Compound & Case & Theory & Remark & Bader effective charge of neon [e] & Largest atomic displacement u$_{max}$ (glass atoms only) [Å] & Energy cost of deforming the glass [eV] \\
\hline
ZrSiO$_4$ with an amorphous structure & one Ne atom, at rest in the lowest-energy site of one cell, centered 2.81 Å from the nearest atom of the pristine glass, shortest contact Ne–O 2.83 Å & r2SCAN+rVV10 & a learned potential made the glass & -0.02 & 0.02 & 0.00 \\
Sc$_2$O$_3$ with an amorphous structure & one Ne atom, at rest in the lowest-energy site of one cell, centered 2.47 Å from the nearest atom of the pristine glass, shortest contact Ne–O 2.54 Å & r2SCAN+rVV10 & a learned potential made the glass & -0.06 & 0.09 & 0.05 \\